Simulation summary

hydroxylated anatase TiO$_2$(001) (4.7 terminal OH nm⁻²), reaction O-Ti(OMe)3* + H2O → O-Ti(OH)(OMe)2* + MeOH (co-reactant's ligand exchange; following O-H* + Ti(OMe)4 → O-Ti(OMe)3* + MeOH; the grafted Ti is bonded to one O and one OH of the surface), A = 1.28 nm² per surface cell by r2SCAN+rVV10 (remark: the saddle covers only a later part of the step) => d(Ti–O) at the TS (bond formed) 2.04 Å, TS bond distance H-O, shorter of the two bonds formed in the reaction 0.97 Å, TS bond distance H-O, longer of the two bonds formed in the reaction 1.16 Å, transition-state interatomic distance of the O–H bond broken in the reaction, smaller of two values 1.24 Å, transition-state interatomic distance of the O–H bond broken in the reaction, larger of two values 3.90 Å, transition-state interatomic distance of the Ti–O bond broken in the reaction, smaller of two values 2.19 Å